beta-Ga2O3 (C2/m), N-Zn pair (N_{O}–Zn_{Ga}), charge +2, spin 1, on the Ga site with 4 O at a mean 1.84 Å and the O site with 3 Ga at a mean 1.91 Å, about C1 symmetry, nucleus: Ga with 5 O at 1.89 to 2.04 Å, 2.44 Å from the atom with the most spin
functional: r2SCAN on HSE06 geometries
remark: the ground state is unsure
⁶⁹Ga quadrupolar coupling constant C_Q: 23.0 MHz
local spin population from Voronoi analysis: 0.017 electrons

RuCp2 adsorbed on Ru(0001) precovered with 10.1 O per nm², lateral cell area: 1.59 nm²
functional: r2SCAN+rVV10//rev-vdW-DF2
remark: the same calculation in rev-vdW-DF2 missed its lab check on clean surfaces
energy of adsorption (negative = exothermic): -1.30 eV
E_ads − E_ads(clean surface), positive if weaker: 0.13 eV

unpassivated (110) face of rutile-structured SnO2, ordered monolayer of the alcohol C12H26O (R-OH → RO* + H*, R = dodecyl, H* on a surface anion)
functional: r2SCAN+rVV10 on rev-vdW-DF2 geometries
remark: not checked against measurements; sensitive to the slab's thickness; a small difference, which magnifies errors; at one density or more, protons moved, so the layer isn't quite the equation's product
grafting energy per additional molecule between grafting densities of 3.11 and 4.66 nm⁻² (negative = favourable): -1.7 eV

the gas-phase dissociation SiCl3(iPr-amd) → SiCl2(iPr-amd) + Cl, iPr-amd: N,N'-diisopropylacetamidinato
functional: ωB97M-V//ωB97X-D3(BJ)
remark: not checked against measurements
dissociation energy at 0 K: 4.60 eV

reaction Rh(C2H4)2(acac)* → Rh(C2H4)2* + acac* on Rh(211) precovered with 11.2 B per nm², 1.78 nm² cell, acac: acetylacetonate
functional: rev-vdW-DF2
remark: this method missed its lab check on clean surfaces' barriers
E_a from the adsorbed reactant: 0.33 eV
E_TS − E(gas-phase reactant): -2.41 eV

zinc-blende GaP (F-43m), Os on Ga's site, net spin 2 μB at charge -1 and 3 μB at charge -2
functional: r²SCAN
remark: the spin is unsure; such values missed their lab check
lattice relaxation energy in charge state -1, starting from the relaxed structure of charge state -2: 0.15 eV
dimensionless Huang–Rhys coupling constant S for the defect relaxing in charge state -1 from its charge -2 geometry: 7.2
effective phonon energy at charge -1, -1/-2 configuration coordinate: 18 meV
lattice relaxation energy in charge state -2, starting from the relaxed structure of charge state -1: 0.14 eV
dimensionless Huang–Rhys coupling constant S for the defect relaxing in charge state -2 from its charge -1 geometry: 6.9
effective phonon energy at charge -2, -1/-2 configuration coordinate: 18 meV

gaseous Cl2O, name: dichlorine monoxide
functional: binary-encounter-Bethe (BEB) theory on G0W0 levels//ωB97X-D3(BJ)
remark: not checked against measurements
electron energy at the peak of the ionisation cross section: 78 eV

ZnO, Mn on the Zn site, charge 0, spin 5/2, about C3v symmetry, nucleus: Zn with 4 O at 1.97 to 1.98 Å, 3.22 Å from the atom with the most spin, mean of 3 alike
functional: r2SCAN on HSE06 geometries
zinc-67 nuclear quadrupole coupling constant (NQCC): 2.20 MHz
local spin population from Voronoi analysis: 0.004 electrons

ligand dissociation step Ir(acac)(CO)(ad) → acac(ad) + Ir(CO)(ad) on the (100) facet of Ir, acac: acetylacetonate
functional: rev-vdW-DF2
remark: this method missed its lab check; the saddle is mainly another motion than the bond's breaking
E_a from the adsorbed reactant: 0.69 eV

Si(001)-2×1 surface without adsorbates, band of the scissor of BH2 bonded to two Ge (one mode per cell) at the reacting site after the step BH3(g) → BH2* + H* (at the two atoms of one dimer (bare Ge and bare Ge)), A_cell = 2.4 nm²
functional: rev-vdW-DF2
remark: not checked against measurements; the product may have lower forms
out-of-plane IR intensity per cell: 9.9 km/mol

clean GaAs(110) surface, reaction AsH2C(CH3)3(g) → AsHC(CH3)3* + H* (dissociative adsorption; AsHC(CH3)3 goes to the Ga atom and H to the As atom) at two bonded surface atoms (bare Ga and bare As), lateral cell area of 1.35 nm²
functional: ωB97M-V//r2SCAN+rVV10
remark: not checked against measurements
E_ads before reaction (negative = bound): -1.05 eV
reaction energy from separated reactants to product: -0.85 eV

amorphous In-Ga oxide (In:Ga = 2:1), In atom (bonded to 6 O; to 5 O without the defect; 2.47 Å from the defect) at interstitial H (charge +1; as a hydroxyl; nearest metals In at 2.5 Å, In at 2.6 Å, In at 2.7 Å, In at 2.7 Å and Ga at 3.2 Å)
functional: LAK on r2SCAN geometries
remark: such values missed their lab check, which had only other elements; a learned potential made the glass
¹¹⁵In quadrupolar coupling constant C_Q: 253 MHz

AlTi2C (P63/mmc), Ni on the Al site
functional: PBEsol on r2SCAN geometries
remark: not checked against measurements
defect formation energy of dissolved Ni, chemical potentials fixed by bulk Ni and bulk Al: 1.54 eV

amorphous 3:2:1 indium-gallium-zinc oxide, O atom (bonded to 1 Ga and 2 Zn; 2.96 Å from the defect) at interstitial H (charge -1; as a hydroxyl; nearest metals Zn at 2.2 Å, Zn at 2.4 Å, Zn at 2.5 Å, In at 3.0 Å and In at 3.1 Å)
functional: r²SCAN
remark: not checked against measurements; a learned potential made the glass; the structure isn't a minimum in HSE06; it may ionize in a larger cell; metals trap two of the electrons, and in HSE06 such forms are almost never as stable as charge +1; without the cell's charged background, about 0.2 eV higher per unit of positive charge; with the core hole its sign may differ
initial-state O 1s core-level shift (CLS) from the mean O binding energy in the defect-free film: -0.17 eV
O 1s binding energy shift in the initial-state approximation, relative to the same atom without the defect: 0.06 eV

low-density non-crystalline InGaZnO4 (mass density 5.24 g/cm³), O atom (of a hydroxyl; neighbours Zn at 1.91 Å (which has 3 O), Zn at 1.95 Å (4 O); H at 0.968 Å; 0.97 Å from the defect) at interstitial H (charge +1; as a hydroxyl; nearest metals Zn at 2.5 Å, Zn at 2.6 Å, Ga at 3.3 Å, Zn at 3.4 Å and In at 3.4 Å)
functional: LAK on r2SCAN geometries
remark: such values missed their lab check; a learned potential made the glass; includes a lasting rearrangement of the glass; the sign means little, as η is near 1
¹⁷O QCC (C_Q): -6.68 MHz
asymmetry parameter of the nuclear quadrupole interaction: 0.88

fcc Cu(111) / L12 Ni3Si(111) junction, bottom-up layer order, 4:1 surface-cell ratio, up to 1.6% applied strain, close-packed rows parallel
functional: GGA-PBEsol
remark: the same calculation in r2SCAN missed its lab check; an idealized interface
W_adh, Ni3Si on Cu: 3.60 J/m²

Ge4Se3S (P-1), Ca on the Ge site, ordered alloy, 2i site with mixed 1 S / 2 Se coordination, mean neighbour distance 2.53 Å, growth regime giving the lowest formation energy, Ca and Ge chemical potentials of -4.42 and 0 eV referenced to the elemental phases
functional: r2SCAN+rVV10 with HSE06 band edges
remark: not converged with the cell's size; not checked against measurements
defect formation energy of the 0 charge state for E_F at the valence band edge: 0.78 eV
formation energy with the Fermi level at midgap: 0.78 eV

AlRh (Pm-3m), antimony impurity atoms dissolved, Δμ_i ≤ 0 and vacancy E_f ≥ 0 as the only bounds on the rich limits, no limits from other compounds
functional: optB86b-vdW on r2SCAN geometries
remark: the same calculation in r2SCAN missed its lab check; this route is in doubt
Rh-rich equilibrium activation enthalpy of diffusion via V_Al, with its most stable site as the zero of energy: 1.44 eV
equilibrium activation energy for diffusion by the Al vacancy mechanism, relative to its most stable site (Al-rich limit): 3.17 eV

ligand-exchange pathway from NbHF4 + BH3 to NbH2F3 + BH2F in the gas phase
functional: collision-limit rate theory on CCSD(T)//ωB97X-D3(BJ)
remark: not checked against measurements; no saddle was found, and the real rate may be far lower
log10 of the upper-bound bimolecular rate constant in cm³/(molecule·s) at 100 °C (high-pressure limit): -12.2
log10 of the upper-bound bimolecular rate constant in cm³/(molecule·s) at 200 °C (high-pressure limit): -11.4
log10 of the upper-bound bimolecular rate constant in cm³/(molecule·s) at 300 °C (high-pressure limit): -10.9
log10 of the upper-bound bimolecular rate constant in cm³/(molecule·s) at 400 °C (high-pressure limit): -10.6

clean gold (111) surface, ordered monolayer of the amine C8H19N (R-NH2 → RNH2*, R = octyl), surface density 4.58 molecules per nm², 1 in each cell
functional: r2SCAN+rVV10 on rev-vdW-DF2 geometries
remark: not checked against measurements; without the herringbone reconstruction
energy change per molecule on reaction of the gas with the uncoated surface (negative if energy is released): -1.15 eV
work function Φ of the uncoated substrate: 5.25 eV

hydroxylated α-cristobalite SiO2(101) (single silanols, 4.9 OH/nm²), C atom (in a molecule with no bond to the surface; bonded to 2 H, N and C; one of 2 alike) of intact adsorbed tetramethylethylenediamine, 0.61 nm⁻² coverage
functional: HSE06 ΔSCF on r2SCAN+rVV10 geometries
remark: its lab check passed, but had no case like this
C 1s core-level binding energy (CLBE, from the surface's pre-adsorption vacuum level, aligned to one measured peak): 292.04 eV

monoclinic (P21/c) ZrO2 with Ba on 6.25% of the cation sites and Ta on 12.5% of the cation sites, stress-free, one quasi-random Zr26Ta4Ba2O64 cell
functional: r2SCAN+rVV10
monoclinic angle β: 98.4 deg
cell volume divided by the number of cation sites: 35.65 Å3

gas-phase protolysis Mo((CH3)3CN)2(N(CH3)2)2 + H2O2 → Mo((CH3)3CN)2(N(CH3)2)(OOH) + HN(CH3)2
functional: ωB97X-D3(BJ)
entropy of the singlet transition state relative to the separated reactants at 298 K and 1 bar: -213.1 J/(mol K)
zero-point energy correction to the activation enthalpy from separated reactants (singlet pathway): 3.6 kJ mol⁻¹

wurtzite AlN (P63mc), C on N's site next to Sc on Al's site, charge 0, spin 1/2, about C3v symmetry, nucleus: N with 4 Al at 1.88 to 1.90 Å, 3.16 Å from the atom with the most spin, mean of 6 alike
functional: HSE
smallest-magnitude principal value of the ¹⁴N hyperfine tensor: -0.20 MHz
¹⁴N HFC principal value A_ii (second largest in magnitude): -0.50 MHz
largest-magnitude principal value of the ¹⁴N hyperfine tensor: -0.55 MHz
core-polarization contribution to the ¹⁴N isotropic hyperfine coupling constant: 0.01 MHz

reaction Zr(CH3O)(MeCp)* → Zr(MeCp)* + CH3O* on Al-terminated D023-ZrAl3(110)
functional: r2SCAN+rVV10//rev-vdW-DF2
remark: the same calculation in rev-vdW-DF2 missed its lab check
E_a from the adsorbed reactant: 0.93 eV

one F atom on free-standing graphene with a 21.8° tilt boundary of pentagons and heptagons
functional: r2SCAN+rVV10
remark: r2SCAN+rVV10 missed the one such barrier measured; bonds of the sheet break open; the atom probably desorbs more easily than it passes
activation energy for crossing the sheet from the site where it lands: 5.18 eV

reaction Co(CH3CH(CH2)NC(CH3)NCH(CH3)CH3)* → Co* + CH3CH(CH2)NC(CH3)NCH(CH3)CH3* on Co/Si-terminated CoSi(100) precovered with 15.4 Si per nm², lateral cell area: 1.56 nm²
functional: rev-vdW-DF2
remark: the surface itself rearranges; the layer is metastable
stretched Co-N bond length in the TS geometry (bond breaking): 2.43 Å
modulus of the imaginary harmonic frequency of the transition structure on a rigid slab: 22 cm^-1
Q_ads^TS (Bader, net): -1.80 e
zero-point vibrational energy correction to the forward reaction barrier: -0.02 eV

a-Si3N4 (4.3 F nm⁻², 4.3 NH nm⁻²), etch step (*N)2SiF2 + ClF3(g) → (*N)SiF3 + *N(ClF2) (ClF3 breaking the Si-N back bond; once the site has reacted with 1 HF), cleavage of the 1.72 Å bond of the Si initially coordinated by F at 1.58 and 1.58 Å and N at 1.72 and 1.74 Å, cell area 1.16 nm²
functional: r2SCAN+rVV10
remark: one patch of a glass that a learned potential made; one site of one small amorphous model; the surface is metastable, as it has a lower form
ZPE(TS) − ZPE(adsorbed reactant): -0.07 eV
zero-point correction to the barrier measured from the separated reactants: -0.05 eV
zero-point energy term in the adsorption energy of the pre-reaction complex: 0.01 eV

the gas-phase oxidative addition RhH(PF3)3 + HCl → RhH2Cl(PF3)3
functional: ωB97M-V//ωB97X-D3(BJ)
remark: this method missed its lab check on activation energies
298 K activation enthalpy for the singlet channel measured from the separated-reactant asymptote: 19.3 kJ mol⁻¹

O vacancy with 2 N in place of 2 O beside it near the interface of Al2O3 on cation-terminated In0.5Ga0.5As(001), 0.1 Å from interface 1 into the In0.5Ga0.5As, whose upper (001) face is cation-terminated and abuts Al2O3
functional: HSE
remark: one site in one model
total spin magnetisation in charge state -1: 1 μ_B
largest atomic Hirshfeld spin population, on N, charge state -1: 0.66 μ_B

α-Al2O3, Nb on the Al site, charge 0, spin 1, about C3 symmetry, nucleus: Al with 6 O at 1.84 to 1.97 Å, 2.86 Å from the atom with the most spin, mean of 3 alike
functional: DD-PBE0 on HSE06 geometries
remark: the isotropic part lacks core polarization
²⁷Al isotropic hyperfine coupling constant: 1.38 MHz
²⁷Al anisotropic hyperfine constant b (A∥ = a + 2b): 0.70 MHz

bare 4H-SiC(11-20), surface Si atom (bonded to 3 C, and to O of the adsorbate; level with the adsorbate-free surface's top heavy atom) beside intact adsorbed acetic acid, coverage 0.93 per nm²
functional: r2SCAN+rVV10
remark: at best metastable, as a reacted form is lower
minimum Si–C bond length: 1.81 Å
longest Si–C bond: 1.93 Å
Si–O bond length to the adsorbate: 1.69 Å